Calculated properties

magnesium oxide | GGA-PBE | mean electron effective mass 0.35 m_e
zinc oxide, (0001) plane strained biaxially by +0.8% | GGA-PBEsol | hole mass (harmonic mean over directions) 0.388 m_e | energy relative to the unstrained cell 0.927 meV/atom | mean in-plane stress, positive in tension 1.720 GPa; vs expt.: unstrained ZnO (wurtzite, P63mc): hole mass = 0.59 m_e
B19 MoIr (space group Pmma) | GGA-PBEsol | formation energy -0.34 eV/atom
HfTi2C3 (space group I4/mmm) | r2SCAN meta-GGA | formation energy -1.02 eV/atom
rock-salt SrSe (space group Fm-3m), -1.2% biaxial strain in the (001) plane | PET-OMat-S (machine-learned potential) | mean lattice thermal conductivity at 300 K 13.60 W/(m K) | lattice thermal conductivity across the c axis at 300 K 14.65 W/(m K) | lattice thermal conductivity along the c axis at 300 K 11.50 W/(m K) | mean lattice thermal conductivity at 300 K with a single isotope of each element 14.43 W/(m K)
wurtzite boron phosphide | GGA-PBEsol | bulk modulus 170 GPa; vs expt.: BP (F-43m): bulk modulus = 175 GPa (polycrystal, 298 K)
L10 CuNi (space group P4/mmm, #123) | GGA-PBE | volume 11.3 Å³/atom
ZnCsPS4 (space group I-4, #82) | GGA-PBE (remark: doubtful: it includes the strain energy of another functional's geometry) | formation energy -0.60 eV/atom